The band of the O-H stretch of weakly hydrogen-bonded OH bonded to Si (2 modes per cell) at the reacting site before the step O-HfCl3* + H2O2 → O-HfCl2(OOH)* + HCl (earlier: HfCl4 binds at O-H and loses Cl as HCl) on (101) surface of α-cristobalite SiO2 with 4.9 Q³ silanols/nm² (1.6 nm² cell) was studied in HSE06-D3(BJ), where its mean length of the stretching bonds equals 0.959 Å.
The band of the Hf-N stretch of N bonded to two C and Hf (mixed with the rock of CH3 bonded to C; 3 modes per cell) at the reacting site after the step Si-H* + Hf(NEtMe)4 → Si-Hf(NEtMe)3* + HNEtMe on Si(100)-(2×1), with one H on each dimer atom (1.2 nm² cell) was studied in rev-vdW-DF2 (remark: the product may have lower forms), where its mean length of the stretching bonds equals 2.017 Å.
The band of the antisymmetric Al-O stretch of O bonded to three Al (one mode per cell) at the reacting site after the step O-SiMe3* + Al2Me6 → O-Al2Me5* + SiMe4 (earlier: SiMe3(NMe2) binds at O-H and loses NMe2 as HNMe2) on hydroxylated α-Al2O3(0001) with a bridging OH density of 15.3 nm⁻² (1.4 nm² cell) was studied in rev-vdW-DF2 (remark: the product may have lower forms), where its mean length of the stretching bonds equals 1.795 Å.
The band of the antisymmetric C-H stretch of CH3 bonded to C (2 modes per cell) at the reacting site before the step Et* → CH2=CH2* + H* (earlier: Et is adsorbed alone) on pristine Ru(0001) slab (1.0 nm² cell) was studied in r2SCAN+rVV10, where its mean length of the stretching bonds equals 1.093 Å and its Cartesian force constant between the bond's two atoms (along the bond) equals 29.9 eV/Å².
The band of the C-C stretch of CH bonded to two C (mixed with the bend of CH bonded to two C; the 2nd highest in wavenumber of 3 such; one mode per cell) at the reacting site after the step N-H* + SiPh(OMe)3 → N-SiPh(OMe)2* + MeOH on β-phase Si3N4 (0001) surface with areal densities of 6.0 NH2/nm² and 6.0 NH/nm² (1.5 nm² cell) was studied in rev-vdW-DF2 (remark: the product may have lower forms), where its mean length of the stretching bonds equals 1.404 Å.
Within r2SCAN+rVV10, the band of the symmetric C-H stretch of CH3 bonded to N (the lower in wavenumber of 2 such; 2 modes per cell) at the reacting site after the step SiMe2(NMe2)2 → SiMe2(NMe2)* + NMe2* on adsorbate-free monoclinic HfO2(-111) (1.3 nm² cell) (remark: the product may have lower forms) is found to have a mean length of the stretching bonds of 1.105 Å and a Cartesian force constant between the bond's two atoms (along the bond) of 26.3 eV/Å².
The band of the Al-Cl stretch of Cl bonded to Al and Mo (3 modes per cell) at the reacting site after the step MoOCl4 → MoOCl3* + Cl* on pristine Al(111) slab (1.1 nm² cell) was studied in rev-vdW-DF2 (remark: the product may have lower forms), where its mean length of the stretching bonds equals 2.342 Å.
The band of the Ta-Cl stretch of Cl bonded to Mo and Ta (mixed with the symmetric Mo-Cl stretch of Cl bonded to three Mo; one mode per cell) at the reacting site after the step TaCl5 → TaCl4* + Cl* on bare Mo(110) (1.1 nm² cell) was studied in PBEsol (remark: the product may have lower forms), where its mean length of the stretching bonds equals 2.409 Å.